Computed values

## Ti3Si2N6 in P-3m1
r2SCAN results
optical transmission window width above the lowest-energy plasmon: 0.00 eV
spectral bandwidth of optical hyperbolicity: 0.78 eV
chroma √(a*² + b*²): 25
CIELAB L*: 42
CIELAB b*: -14
smallest eigenvalue of the plasma frequency tensor: 0.13 eV

## KHg in Pm-3m, no. 221
r²SCAN+rVV10 results
optical transmission window width above the lowest-energy plasmon: 0.61 eV
spectral bandwidth of optical hyperbolicity: 0.00 eV
chroma √(a*² + b*²): 60
CIELAB L*: 91
colour coordinate a*: -14
CIELAB b*: 59